Mo_Al substitutional defect near the interface of amorphous Al₂O₃ on 1L MoS₂, within a-Al₂O₃, 2.0 Å beyond interface 1, first shell of 4 O; r2SCAN+rVV10 (remark: one site in one model; shallow levels aren't counted; includes a wider rearrangement of the stack; the defect moves or rebonds away from this site); stable charge with the Fermi level at the VBM of monolayer MoS2 3 e; stable charge with the Fermi level at the CBM of monolayer MoS2 1 e
anatase TiO₂(001) hydroxylated to 4.7 terminal OH groups/nm², C atom (in C8H19O3Ti; bonded to O and 3 C; one of 2 alike) of the adsorbed product of the step O-Ti(OtBu)3* + H2O → O-Ti(OH)(OtBu)2* + tBuOH (earlier: Ti(OtBu)4 binds at O-H and loses OtBu as tBuOH), surface coverage 0.78 nm⁻²; r2SCAN+rVV10 (remark: the real surface's full reconstruction is left out; the product may have lower forms); bond length C-O 1.43 Å; shortest bond length C-C 1.52 Å; longest bond length C-C 1.53 Å; height above the adsorbate-free surface's top heavy atom 3.1 Å